At the r2SCAN+D3(BJ) level, NbCl3Br in C2/m shows a modulus of rigidity (Hill average) of 9.30 GPa, a polycrystalline Young's modulus (Hill) of 23.87 GPa and a VRH Poisson's ratio of 0.284.
According to MACE-MPA-0+D3(BJ) (machine-learned potential), CuAgTlAlS4 in I-4 has a modulus of rigidity (Hill average) of 16.88 GPa, a polycrystalline Young's modulus (Hill) of 46.69 GPa, a single-crystal elastic constant C11 of 86.50 GPa, a single-crystal elastic constant C12 of 61.98 GPa, a single-crystal elastic constant C13 of 60.33 GPa and a single-crystal elastic constant C33 of 69.45 GPa.
At the PET-OMAD-S (machine-learned potential) level, monoclinic Na₃LaAs₂ in C2/m shows a modulus of rigidity (Hill average) of 25.05 GPa, a polycrystalline Young's modulus (Hill) of 61.81 GPa, a VRH Poisson's ratio of 0.234, a polycrystalline longitudinal elastic wave velocity vl of 4.152 km s⁻¹, an isotropic aggregate VS of 2.447 km s⁻¹ and a Debye temperature from elastic constants of 281.2 K.
At the MACE-MPA-0 (machine-learned potential) level, rhombohedral Fe₈Si₇Ge in R3 shows a modulus of rigidity (Hill average) of 122.6 GPa, a polycrystalline Young's modulus (Hill) of 299.1 GPa, a highest Γ-point phonon frequency of the simulation cell of 375.4 cm-1, a mixing enthalpy with respect to P213 FeSi and P213 FeGe of 8.863 meV atom⁻¹, a VRH Poisson's ratio of 0.220 and a polycrystalline longitudinal elastic wave velocity vl of 7.103 km s⁻¹.
At the PBEsol+D3 level, tetragonal Mg₂SeTe in I-42d shows a modulus of rigidity (Hill average) of 12.02 GPa, a polycrystalline Young's modulus (Hill) of 32.98 GPa, a single-crystal elastic constant C11 of 51.70 GPa, a single-crystal elastic constant C12 of 37.81 GPa, a single-crystal elastic constant C13 of 38.56 GPa and a single-crystal elastic constant C33 of 52.79 GPa.
According to PET-OMAD-S (machine-learned potential), monoclinic InAu₅Sb₂ in P2₁/m has a modulus of rigidity (Hill average) of 12.70 GPa, a polycrystalline Young's modulus (Hill) of 36.06 GPa, a VRH Poisson's ratio of 0.420, a polycrystalline longitudinal elastic wave velocity vl of 2.652 km s⁻¹, an isotropic aggregate VS of 0.985 km s⁻¹ and a Debye temperature from elastic constants of 120.1 K.
At the PET-OMAD-S (machine-learned potential) level, tetragonal Sc₃Ir₂Cu in P4/mmm shows a modulus of rigidity (Hill average) of 61.77 GPa, a polycrystalline Young's modulus (Hill) of 159.8 GPa, a single-crystal elastic constant C11 of 198.0 GPa, a single-crystal elastic constant C12 of 94.96 GPa, a single-crystal elastic constant C13 of 97.65 GPa and a single-crystal elastic constant C33 of 182.7 GPa.
At the MACE-MPA-0 (machine-learned potential) level, cubic ScPtPdIn in F-43m shows a modulus of rigidity (Hill average) of 27.34 GPa, a polycrystalline Young's modulus (Hill) of 76.21 GPa, a single-crystal elastic constant C11 of 126.3 GPa, a single-crystal elastic constant C12 of 116.3 GPa, a single-crystal elastic constant C44 of 68.99 GPa and a VRH Poisson's ratio of 0.394.
At the PET-OMat-S (machine-learned potential) level, orthorhombic Hf₅ZrRu₆ in Cmmm shows a modulus of rigidity (Hill average) of 94.84 GPa, a polycrystalline Young's modulus (Hill) of 244.3 GPa, a VRH Poisson's ratio of 0.288, a polycrystalline longitudinal elastic wave velocity vl of 4.978 km s⁻¹, an isotropic aggregate VS of 2.717 km s⁻¹ and a Debye temperature from elastic constants of 350.0 K.
At the PET-OMat-S (machine-learned potential) level, monoclinic Ti₃RhIr₈ in P2/m shows a modulus of rigidity (Hill average) of 164.5 GPa, a polycrystalline Young's modulus (Hill) of 412.5 GPa, a highest Γ-point phonon frequency of the simulation cell of 244.9 cm-1, a VRH Poisson's ratio of 0.254, a polycrystalline longitudinal elastic wave velocity vl of 5.416 km s⁻¹ and an isotropic aggregate VS of 3.110 km s⁻¹.
At the PET-OMat-S+D3(BJ) (machine-learned potential) level, monoclinic Ba₂Ag₂S₂Se in C2/m shows a modulus of rigidity (Hill average) of 18.49 GPa, a polycrystalline Young's modulus (Hill) of 48.68 GPa, a VRH Poisson's ratio of 0.316, a polycrystalline longitudinal elastic wave velocity vl of 3.580 km s⁻¹, an isotropic aggregate VS of 1.856 km s⁻¹ and a Debye temperature from elastic constants of 203.7 K.
According to PBEsol, orthorhombic Li₂ScInTe₄ in Fdd2 has a modulus of rigidity (Hill average) of 20.16 GPa, a polycrystalline Young's modulus (Hill) of 52.46 GPa, a highest Γ-point phonon frequency of the simulation cell of 292.4 cm-1, a mixing enthalpy with respect to Pnnm LiScTe₂ and Pnnm LiInTe₂ of 12.28 meV atom⁻¹, a VRH Poisson's ratio of 0.301 and a polycrystalline longitudinal elastic wave velocity vl of 3.572 km s⁻¹.
According to r2SCAN, antiperovskite Sr3SnO in Pm-3m has a modulus of rigidity (Hill average) of 40.05 GPa, a polycrystalline Young's modulus (Hill) of 94.40 GPa, a VRH Poisson's ratio of 0.179, a polycrystalline longitudinal elastic wave velocity vl of 4.605 km s⁻¹, an isotropic aggregate VS of 2.880 km s⁻¹ and a Debye temperature from elastic constants of 313.5 K.
At the r2SCAN level, orthorhombic NaMg₂AlSe₂S₂ in Fmm2 shows a modulus of rigidity (Hill average) of 15.22 GPa, a polycrystalline Young's modulus (Hill) of 41.09 GPa, a highest Γ-point phonon frequency of the simulation cell of 432.7 cm-1, a VRH Poisson's ratio of 0.350, a polycrystalline longitudinal elastic wave velocity vl of 4.924 km s⁻¹ and an isotropic aggregate VS of 2.364 km s⁻¹.
At the MACE-MPA-0 (machine-learned potential) level, monoclinic YInCu₂Sn₂S₆ in C2 shows a modulus of rigidity (Hill average) of 15.04 GPa, a polycrystalline Young's modulus (Hill) of 38.70 GPa, a highest Γ-point phonon frequency of the simulation cell of 277.3 cm-1, a mixing enthalpy with respect to Ama2 YCuSnS₃ and Ama2 InCuSnS₃ of -1.283 meV atom⁻¹, a VRH Poisson's ratio of 0.286 and a polycrystalline longitudinal elastic wave velocity vl of 3.244 km s⁻¹.
At the PET-MAD-S 1.6 (machine-learned potential) level, tetragonal Ga₂Se₅ in I4/m shows a modulus of rigidity (Hill average) of 21.61 GPa, a polycrystalline Young's modulus (Hill) of 50.23 GPa, a single-crystal elastic constant C11 of 53.46 GPa, a single-crystal elastic constant C12 of -4.51 GPa, a single-crystal elastic constant C13 of 14.15 GPa and a single-crystal elastic constant C33 of 83.16 GPa.